Relaxed structures from a DFT study of interstitial H near the interface of HfO2/SiO2 on Si(001)

They can include metastable forms and reference structures, such as a clean host or a free molecule. Learned potentials proposed many of the starting structures, and made any amorphous part.

A periodic cell (H9Hf66O260Si244, charge +1), relaxed in HSE06:
579
Lattice="10.8885 10.8885 0 -10.8885 10.8885 0 1.0762 -0.3654 37.9438" pbc="T T T"
O -8.041 13.611 0.139
O 2.854 13.614 0.146
O -2.562 8.105 0.203
O -2.568 18.995 0.198
Si -1.432 9.269 0.278
Si -6.865 14.735 0.279
Si 4.03 14.738 0.292
Si -1.428 20.151 0.264
Si 1.597 1.72 0.431
Si 2.004 7.064 0.417
Si -6.783 9.389 0.429
Si 4.105 9.393 0.437
Si 1.596 12.617 0.424
Si 2.006 17.944 0.376
Si -3.686 6.973 0.504
Si -3.688 17.861 0.499
Si -1.715 3.57 0.628
Si -3.396 12.686 0.575
Si 7.501 12.681 0.593
Si -1.718 14.459 0.617
Si 0.243 19.036 1.546
Si 0.237 8.158 1.566
Si -8.058 10.939 1.628
Si 2.828 10.946 1.628
Si 3.031 5.455 1.726
Si -5.255 8.194 1.749
Si -2.418 10.908 1.715
Si 8.482 10.899 1.718
Si -5.225 13.673 1.661
Si 5.668 13.671 1.668
Si 3.023 16.349 1.717
Si -2.58 5.386 1.806
Si 5.636 8.194 1.75
Si -2.581 16.273 1.8
Si 0.102 2.761 1.858
Si 0.098 13.652 1.852
Si -1.106 6.795 3.003
Si -9.363 9.533 2.999
Si 1.528 9.542 3.007
Si -3.859 9.572 3.05
Si 7.034 9.57 3.05
Si -6.62 12.269 2.981
Si 4.269 12.27 2.984
Si -1.103 17.682 2.993
Si 1.559 4.156 3.071
Si -6.549 6.8 3.124
Si 4.345 6.8 3.129
Si 1.556 15.048 3.065
Si -1.105 1.29 3.192
Si -3.967 4.11 3.161
Si -1.109 12.182 3.187
Si -3.969 14.999 3.156
Si -2.541 2.707 4.432
Si 0.212 5.489 4.44
Si -7.979 8.19 4.382
Si -2.487 8.166 4.372
Si 2.911 8.191 4.383
Si -5.261 10.918 4.383
Si 5.629 10.916 4.383
Si -7.962 13.628 4.379
Si -2.544 13.598 4.43
Si 2.924 13.631 4.377
Si 0.211 16.378 4.436
Si -2.483 19.052 4.369
Si -5.249 5.469 4.535
Si -10.632 10.836 4.494
Si 0.251 10.842 4.495
Si -5.245 16.357 4.538
Si -1.158 4.091 5.767
Si 4.25 4.082 5.799
Si -3.835 6.837 5.801
Si 1.567 6.846 5.775
Si 7.058 6.837 5.801
Si -6.606 9.544 5.755
Si -1.154 9.499 5.791
Si 4.285 9.544 5.756
Si -9.284 12.26 5.785
Si -3.908 12.254 5.774
Si 1.603 12.264 5.784
Si 6.981 12.253 5.775
Si -1.159 14.981 5.765
Si 4.249 14.972 5.798
Si 1.566 17.734 5.774
Si -1.153 20.385 5.791
Si 0.212 2.729 7.125
Si 2.909 5.474 7.129
Si -5.23 8.194 7.131
Si 5.661 8.193 7.131
Si -2.527 10.888 7.106
Si 8.362 10.887 7.106
Si -5.252 13.619 7.133
Si 0.21 13.62 7.125
Si 5.636 13.619 7.132
Si 2.908 16.363 7.128
Si -2.498 5.45 7.156
Si 0.205 8.16 7.158
Si -7.938 10.907 7.155
Si 2.95 10.908 7.152
Si -2.496 16.338 7.158
Si 0.206 19.048 7.158
Si -1.174 1.363 8.465
Si -3.891 4.084 8.487
Si 1.559 4.117 8.48
Si -6.596 6.812 8.481
Si -1.146 6.808 8.526
Si 4.293 6.812 8.481
Si -9.319 9.53 8.49
Si -3.863 9.55 8.492
Si 1.57 9.531 8.489
Si 7.026 9.549 8.492
Si -6.575 12.268 8.515
Si -1.174 12.253 8.465
Si 4.313 12.269 8.514
Si -3.89 14.972 8.489
Si 1.559 15.006 8.48
Si -1.145 17.697 8.528
Si 2.952 2.787 9.825
Si -5.242 5.449 9.85
Si 5.647 5.448 9.85
Si -7.937 8.183 9.849
Si 2.951 8.183 9.847
Si 0.168 10.871 9.816
Si 11.056 10.871 9.817
Si -2.541 13.598 9.844
Si 8.347 13.598 9.842
Si 2.952 13.675 9.825
Si 0.21 5.445 9.874
Si -2.522 8.18 9.866
Si 8.366 8.18 9.867
Si -5.194 10.914 9.86
Si 5.694 10.914 9.859
Si 0.211 16.334 9.876
Si 1.561 1.381 11.058
Si 1.562 12.269 11.057
Si -1.204 4.088 11.181
Si -3.901 6.82 11.204
Si 1.585 6.824 11.205
Si 6.987 6.82 11.205
Si -6.532 9.535 11.187
Si 4.356 9.535 11.185
Si -1.202 14.976 11.181
Si 1.586 17.712 11.207
Si 4.315 4.108 11.257
Si -1.183 9.541 11.251
Si 9.705 9.541 11.252
Si -3.861 12.249 11.275
Si 7.027 12.249 11.274
Si 4.315 14.996 11.257
Si 0.173 2.656 12.415
Si -7.92 10.977 12.385
Si 2.968 10.976 12.386
Si 0.175 13.545 12.415
Si -2.549 5.469 12.555
Si 2.965 5.52 12.592
Si -5.205 8.182 12.621
Si 0.22 8.178 12.564
Si 5.682 8.182 12.62
Si -5.212 13.622 12.642
Si 5.676 13.621 12.642
Si -2.549 16.357 12.554
Si 2.966 16.408 12.592
Si 0.22 19.066 12.563
Si -2.556 10.852 12.684
Si 8.331 10.853 12.684
Si 1.529 4.046 13.687
Si -9.219 9.608 13.726
Si 1.669 9.608 13.728
Si 1.531 14.935 13.689
Si -1.158 6.821 13.913
Si -6.61 12.206 13.911
Si -1.099 12.214 13.908
Si 4.279 12.205 13.911
Si 9.788 12.214 13.909
Si -1.158 17.709 13.912
Si -6.634 6.923 14.036
Si 4.253 6.923 14.035
Si -3.873 15.016 14.001
Si 7.014 15.017 14.001
Si -3.882 9.483 14.137
Si 7.004 9.482 14.137
Si 2.62 2.523 15.045
Si 0.045 5.183 15.046
Si 2.622 13.41 15.046
Si 0.045 16.072 15.046
Si 0.565 0.191 15.143
Si 0.565 11.079 15.145
Si -2.162 2.976 15.162
Si -7.605 8.78 15.197
Si 3.281 8.779 15.2
Si -5.79 10.407 15.213
Si 5.097 10.406 15.214
Si -2.16 13.864 15.159
Si -5.028 5.769 15.297
Si 5.86 5.769 15.294
Si 8.242 7.848 15.448
Si -2.647 7.849 15.451
O 1.564 1.401 15.588
O 1.565 12.29 15.589
O -1.049 4.089 15.65
O -1.047 14.978 15.65
O -3.824 6.768 15.756
O 7.064 6.768 15.755
H 0.828 5.806 16.135
H 0.828 16.696 16.134
O 3.046 3.341 16.385
O 3.051 14.226 16.386
O 0.323 10.256 16.547
O -2.72 13.095 16.489
O 8.163 13.101 16.493
O 0.323 21.143 16.544
H -5.513 10.833 16.614
H 5.375 10.833 16.615
O 5.138 5.39 16.705
O 2.498 8.659 16.67
O 5.14 16.279 16.709
O 2.503 19.549 16.668
O -1.978 8.102 16.943
O -1.975 18.99 16.938
Si 1.294 9.37 17.514
Si 1.296 20.257 17.509
Si 2.586 3.398 17.93
Si 2.586 14.285 17.93
O -4.423 14.414 17.916
O 6.466 14.42 17.929
O -0.846 5.933 17.987
Si -3.024 13.607 17.988
Si 7.865 13.612 17.994
O -0.848 16.818 17.982
O 1.069 3.999 18.068
Si 5.316 4.64 18.11
O 1.067 14.883 18.06
Si 5.314 15.533 18.116
Si -1.093 7.521 18.18
O 0.342 8.264 18.21
Si -1.089 18.408 18.173
O 0.347 19.145 18.201
O -1.666 3.494 18.478
O -8.223 12.803 18.542
O 2.667 12.803 18.546
O -1.67 14.381 18.475
O 3.823 4.217 18.614
Si -0.387 4.51 18.627
O 3.821 15.108 18.616
Si -0.388 15.395 18.62
O -8.918 10.269 18.674
O 1.975 10.269 18.677
O -3.392 12.378 18.945
O 7.5 12.381 18.951
O -4.951 5.572 19.294
O 5.946 5.565 19.285
Si -8.824 11.662 19.49
Si 2.067 11.662 19.494
O -1.86 7.757 19.624
O -1.851 18.652 19.617
O 0.562 1.278 19.871
O 0.562 12.164 19.87
O -4.213 10.079 19.969
O 6.68 10.083 19.971
O -0.177 4.741 20.204
Si -3.345 11.438 20.238
Si 7.546 11.442 20.245
O -0.174 15.625 20.197
O -1.757 11.142 20.461
O 9.134 11.145 20.469
Si -4.51 5.191 20.803
O -7.957 11.499 20.84
O 2.931 11.5 20.847
Si -4.51 16.077 20.798
Si -0.484 1.039 21.048
Si -0.488 11.925 21.043
O -3.068 4.543 21.095
O -3.068 15.436 21.102
Si -1.69 7.991 21.219
Si -1.678 18.883 21.212
Hf -4.887 8.796 21.281
Hf 6.006 8.798 21.28
O -5.614 15.053 21.434
O 5.278 15.055 21.445
O -4.52 6.66 21.511
O 6.366 6.66 21.5
O -0.538 8.954 21.625
O -3.819 12.111 21.621
O 7.071 12.113 21.628
O -0.532 19.85 21.627
O 3.252 5.776 21.669
O 3.252 16.664 21.677
Hf -1.173 4.474 21.813
Hf -1.166 15.36 21.808
O -0.844 2.42 21.897
O -6.728 8.242 21.904
O 4.161 8.246 21.892
O -0.847 13.306 21.891
O 7.855 8.549 22.027
O -3.04 8.556 22.036
O -1.569 6.581 22.074
O 1.565 7.725 22.147
O -1.555 17.47 22.06
O 2.836 3.17 22.166
Si 3.883 4.381 22.186
O 2.847 14.057 22.176
Si 3.888 15.273 22.199
O 1.563 18.61 22.155
O 0.193 0.299 22.326
O 0.183 11.182 22.321
Si 3.022 7.205 22.368
Si 3.021 18.091 22.38
O -5.457 10.256 22.57
O 5.436 10.257 22.569
Hf -7.766 11.939 22.747
Hf 3.13 11.943 22.754
O 0.389 4.821 23.149
Hf 0.705 9.254 23.12
O 0.39 15.701 23.148
Hf 0.707 20.139 23.129
Hf -3.313 6.638 23.325
O -8.283 9.98 23.281
O 2.607 9.978 23.278
Hf -3.299 17.522 23.302
Hf -4.311 11.745 23.503
Hf 6.582 11.746 23.512
O -6.011 12.821 23.553
O 4.887 12.825 23.567
O 1.596 1.84 23.739
O 1.592 12.723 23.726
O 3.847 4.605 23.845
O -4.415 5.015 23.843
O -4.413 15.896 23.826
Hf -0.446 1.559 23.935
Hf -0.445 12.449 23.932
O 3.845 15.5 23.856
O -2.032 15.762 23.941
O -2.031 4.869 23.953
O 3.352 7.219 24.043
O 5.889 7.606 24.041
O -2.479 12.878 23.999
O 8.412 12.879 24.004
O -5.006 7.608 24.063
Hf -6.435 9.201 24.121
Hf 4.454 9.204 24.114
O 3.348 18.11 24.053
Hf 1.845 3.85 24.169
Hf 1.846 14.732 24.176
Hf -0.469 6.04 24.728
O 0.568 7.842 24.654
O -0.248 10.63 24.724
O 10.642 10.629 24.727
Hf -0.463 16.932 24.722
O 0.572 18.731 24.663
O -2.166 7.432 24.799
O -2.168 18.332 24.775
O -4.652 10.162 24.884
O 6.222 10.161 24.89
Hf 5.064 5.923 24.97
Hf -3.381 14.498 25.01
Hf 7.504 14.5 25.022
Hf 5.043 16.813 25.002
O -7.168 11.225 25.084
O 3.718 11.224 25.079
O 0.114 3.083 25.256
O 0.117 13.961 25.258
O 1.373 5.499 25.456
O -4.322 12.577 25.51
O 6.573 12.573 25.522
O 1.373 16.384 25.457
Hf -6.358 13.083 25.683
Hf 4.536 13.083 25.699
O 2.712 3.04 25.909
O 2.716 13.907 25.895
O -5.298 14.901 25.948
O 5.587 14.903 25.949
Hf 2.15 7.341 25.98
O -7.18 8.786 26.026
O 3.711 8.778 26.021
Hf 2.157 18.218 26.009
O 6.69 6.282 26.341
O -4.189 6.281 26.355
O 3.75 6.008 26.479
O -2.25 9.741 26.543
O 8.613 9.771 26.515
O 3.752 16.925 26.515
O -1.091 6.01 26.622
O -1.112 16.889 26.599
Hf -4.025 10.643 26.733
Hf 6.831 10.653 26.746
Hf -2.576 7.56 26.802
Hf 8.303 7.588 26.773
Hf 10.531 10.438 26.78
Hf -0.34 10.455 26.778
O 1.461 0.789 26.866
O -2.901 3.756 26.921
O 1.276 9.124 26.87
Hf -7.862 10.482 26.914
Hf 3.035 10.48 26.91
O 1.469 11.672 26.861
O -2.897 14.648 26.909
O 1.283 20.025 26.874
O -0.953 1.468 27.039
O -0.959 12.355 27.04
Hf 0.929 2.721 27.136
Hf 0.942 13.612 27.156
O -6.215 11.837 27.356
O 4.693 11.8 27.353
O 6.5 8.842 27.571
O -4.4 8.856 27.564
Hf -4.38 4.917 27.911
Hf -4.351 15.807 27.898
O 1.989 6.915 28.029
O -0.912 18.82 28.012
O -0.91 7.889 28.113
O 1.938 17.8 28.067
O -0.499 3.91 28.205
O -3.637 12.036 28.17
O 7.257 12.032 28.184
O -0.504 14.806 28.203
O 2.239 14.687 28.321
O 2.229 3.785 28.369
Hf 3.441 5.452 28.375
Hf -2.015 13.39 28.38
Hf 8.866 13.379 28.385
O -6.006 14.638 28.512
O 4.906 14.582 28.494
Hf 3.376 16.37 28.497
O -2.859 6.157 28.566
O -2.864 17.069 28.553
Hf -0.929 16.752 28.739
Hf -0.928 5.837 28.77
O 5.195 6.412 28.849
O -5.673 6.415 28.854
O -8.116 9.722 28.881
O 2.78 9.72 28.878
O -0.248 10.321 28.856
O 10.601 10.321 28.863
Hf 0.858 8.502 28.962
Hf 0.827 19.402 28.974
Hf -5.307 12.757 29.192
Hf 5.59 12.775 29.212
O 0.876 1.847 29.373
Hf -5.137 8.352 29.386
Hf 5.751 8.361 29.397
O 0.921 12.763 29.361
O -3.596 14.352 29.4
O 7.305 14.358 29.42
O -5.496 10.535 29.663
O 5.396 10.497 29.666
O -7.193 12.417 29.893
O 3.723 12.406 29.903
O 0.35 6.832 30.103
O 0.167 17.829 30.108
Hf 2.277 2.926 30.198
H 1.766 5.934 30.212
Hf 2.352 13.874 30.203
O 2.601 5.398 30.332
O 9.249 12.75 30.277
O -1.624 12.751 30.262
O -3.517 8.243 30.35
O 7.353 8.223 30.389
O 2.883 16.011 30.377
Hf -7.29 10.387 30.529
Hf 3.597 10.38 30.538
Hf 10.845 11.34 30.595
Hf 0.003 11.371 30.572
O -1.304 4.637 30.785
O -1.352 15.531 30.765
O -6.473 8.516 30.904
O 4.406 8.496 30.921
O 0.897 9.331 30.875
O 0.885 20.247 30.886
O -5.013 13.34 31.232
O 5.854 13.384 31.251
Hf -2.955 14.124 31.398
Hf 7.93 14.127 31.413
O 1.883 0.869 31.602
O 1.937 11.722 31.602
O 1.111 3.7 31.735
O 1.064 14.578 31.668
O 3.618 3.564 31.856
Si -3.152 8.412 31.913
Si -0.281 4.494 32.019
Si 7.691 8.402 31.956
Si -0.306 15.384 31.977
O -3.807 4.922 32.096
O -1.684 7.839 32.115
O 3.513 14.292 32.057
O -3.857 15.79 32.088
Hf 0.253 18.751 32.146
Hf 0.296 7.877 32.181
O -1.738 18.725 32.199
O 2.412 7.222 32.333
O -3.383 9.951 32.318
O 9.84 10.948 32.281
O -0.985 10.993 32.28
O 2.395 18.121 32.26
O 7.429 9.939 32.358
Si -6.07 13.549 32.454
Si 4.824 13.492 32.517
Hf 2.516 16.089 32.461
Hf 2.559 5.212 32.575
O -3.049 12.599 32.634
O 7.812 12.591 32.641
O 0.355 16.705 32.611
O 0.372 5.821 32.656
O -4.338 7.593 32.741
O 3.199 9.845 32.723
O -7.668 9.887 32.694
O 6.483 7.574 32.767
O -6.746 12.125 32.838
Si -2.453 11.14 32.933
Si 8.383 11.125 32.95
O 4.235 12.012 32.868
O 4.746 16.875 32.947
O 4.707 5.956 32.972
Hf -6.842 7.972 32.969
Hf 4.084 7.99 32.998
Si -8.2 11.388 32.99
Si 2.727 11.37 33.002
O -1.099 3.584 33.111
Si 6.365 5.923 33.111
Si -4.493 5.955 33.097
O -1.111 14.488 33.093
O -5.521 14.23 33.827
O 0.273 8.737 33.947
O 5.422 14.194 33.856
O 0.277 19.603 33.93
O 1.878 0.777 34.318
O 1.905 11.682 34.315
O 2.45 16.12 34.416
O 2.441 5.215 34.493
O -3.699 5.85 34.515
O -3.706 16.718 34.513
O -2.617 10.963 34.553
O 8.247 10.958 34.57
Si -0.909 3.433 34.776
O 3.444 7.628 34.849
Si -0.902 14.33 34.755
O 3.406 18.536 34.816
O 0.615 2.88 35.116
O 0.621 13.779 35.099
O -1.63 7.459 35.248
O -1.641 18.347 35.246
O 3.463 2.515 35.324
O -1.265 4.909 35.311
O -2.096 13.396 35.263
O 3.478 13.419 35.334
O 8.783 13.39 35.279
O -1.265 15.8 35.303
Si -0.15 8.154 35.386
Si -5.802 13.677 35.36
Si 5.102 13.679 35.388
Si 2.441 17.365 35.444
Si -0.149 19.026 35.369
Si 1.937 1.931 35.471
Si -2.412 6.062 35.495
Si 2.453 6.495 35.494
O -4.695 12.47 35.46
O 6.189 12.457 35.524
Si 1.95 12.842 35.461
Si -2.414 16.947 35.49
Si -3.085 12.14 35.557
Si 7.799 12.131 35.586
O 0.944 7.019 35.731
O 0.929 17.877 35.716
O -0.1 9.23 36.623
O -5.474 14.67 36.609
O 5.429 14.681 36.629
O -0.094 20.103 36.609
O 1.868 1.23 36.922
O 2.852 5.917 36.949
O 1.869 12.139 36.914
O 2.863 16.804 36.904
O -3.038 6.008 36.986
O -3.042 16.891 36.981
O -2.781 11.697 37.066
O 8.133 11.68 37.085
H -0.169 3.626 37.237
H -5.063 9.597 37.16
H 5.819 9.593 37.162
H -0.169 14.516 37.227
O -6.792 7.895 37.895
O 4.091 7.898 37.914
